DFT results

VAl3 in I4/mmm, (211) surface, outer planes as cut: Al/V/Al/Al at depths of 0.0/0.4/0.8/1.2 Å, axes: 3.8 × 3.8 × 8.3 Å / optB88-vdW//rev-vdW-DF2 (remark: not checked against measurements) / electron work function: 4.19 eV
orthorhombic TiSi in Pnma, no. 62, (101) surface plane, outer planes as cut: Ti/Ti/TiSi/Si at depths of 0.0/0.4/1.4/1.8 Å, axes: 6.5 × 3.6 × 5.0 Å / rev-vdW-DF2 (remark: not checked against measurements) / electron work function: 3.85 eV
NbAl3 in I4/mmm, (110) surface, D022 structure, 16.3 Å slab, relaxed in the 1×1 cell, cut between atomic planes 1.35 Å apart, with Al outermost on one side and Nb and Al on the other / DFT (r2SCAN) (remark: r2SCAN probably overstates the clean faces' magnetism) / electron work function (on the side cut with Al outermost): 3.97 eV / electron work function (on the side cut with Nb and Al outermost): 4.40 eV
NiSi2, (221) surface, fluorite structure, unreconstructed, terrace ending in a whole Si-Ni-Si layer, vicinal to (111), second lowest-energy edge termination in PBEsol at midway chemical potentials, whose least coordinated atom is Ni with 4 neighbours, with 1 fewer Si atom per period than the crystal and its terraces would have / LDA on rescaled PBEsol geometries (remark: not checked against measurements) / electron work function: 4.89 eV